LiAg<sub>2</sub>Ge, (110)-oriented slab, film thickness ~9 Å
functional: PBE
work function: 4.20 eV

AlBN<sub>2</sub>, (11-20)-oriented slab, ~8 Å slab cut parallel to {110} of the cubic parent structure, with Sb occupying the outermost Al sites
functional: PBEsol0
calculated smallest direct gap: 4.455 eV